Simulation summary

intermetallic Nb3Pb [No. 221] was studied in PET-OMAD-S (machine-learned potential) (remark: doubtful: the cell is unstable against strain in DFT), where its elastic stiffness constant C11 equals 148.1 GPa, its elastic stiffness constant C12 equals 154.6 GPa and its elastic stiffness constant C44 equals 86.99 GPa.

Within MACE-MPA-0 (machine-learned potential), AgLi7O4 (silver lithium oxide) [No. 166] is found to have an elastic stiffness constant C11 of 77.80 GPa, an elastic stiffness constant C12 of 42.28 GPa, an elastic stiffness constant C13 of 21.70 GPa, an elastic stiffness constant C33 of 77.39 GPa and an elastic stiffness constant C44 of 7.66 GPa.

CoAl3 [P-6m2] was studied in PET-OMat-S (machine-learned potential), where its elastic stiffness constant C11 equals 139.2 GPa, its elastic stiffness constant C12 equals 77.58 GPa, its elastic stiffness constant C13 equals 63.34 GPa, its elastic stiffness constant C33 equals 142.5 GPa and its elastic stiffness constant C44 equals -12.60 GPa.

Within PET-MAD-S 1.6 (machine-learned potential), intermetallic AgInSn [No. 216] is found to have an elastic stiffness constant C11 of 45.20 GPa, an elastic stiffness constant C12 of 48.37 GPa and an elastic stiffness constant C44 of 0.40 GPa.